Simulation summary

r²SCAN+rVV10 run on orthorhombic AlBe2SbTe2 in Pmmm finished: cell volume per atom = 31.0 Å^3/atom
r²SCAN+rVV10 run on trigonal AlScSiTe in P-3m1, (0001) surface finished: surface energy per unit area = 0.18 J m-2
OFR2 run on L21 ZnNi2Ge finished: theoretical Eg = 0.00 eV
r2SCAN run on rhombohedral Ta7O13N3 in R3m, (11-20) surface finished: surface energy per unit area = 0.82 J m-2
optB86b-vdW run on trigonal GeS in P-3c1 finished: energy barrier for interlayer sliding = 0.37 meV/Å², interlayer sliding barrier (at the harder gap if there are two) = 26.58 meV/Å²
r2SCAN run on trigonal Nb12KC8Se8 in P3m1, (0001) surface finished: surface energy per unit area = 0.19 J m-2
HSEsol run on Ca5Ag12CdTe12 in P-1 finished: formation energy = -0.72 eV atom⁻¹
r2SCAN run on rhombohedral TaTi2C2Sb2 in R-3m, (0001) surface finished: surface energy per unit area = 0.05 J m-2
HSE06 run on tetragonal AlGaLi2S4 in I-4 finished: formation energy = -1.29 eV atom⁻¹
HSE06 run on monoclinic Al23Ge6MoO48 in Pm finished: theoretical Eg = 3.20 eV
r²SCAN+rVV10 run on orthorhombic GaLaN in Cmcm, (001) surface (remark: perhaps lowered by a distortion) finished: surface energy per unit area = 1.07 J m-2
HSE06 run on orthorhombic SnOF2 in Pnma finished: theoretical Eg = 4.33 eV